DFT results

| Formula | Space group | Case | experiment | Theory | Calculated lowest direct bandgap [eV] |
|---|---|---|---|---|---|
| Ga$_4$SeS$_3$ | P3m1, No. 156 | +0.5% biaxial strain in the (0001) plane | - | HSE06@PBE | 2.106 |
| cubic barium metatitanate | - | +1% biaxial strain in the (001) plane | unstrained BaTiO3 (Pm-3m): band gap 3.41 eV (thermal gap from high-temperature equilibrium conductivity (above 600 C), conductivity minimum vs PO2) | DFT (LDA) | 1.817 |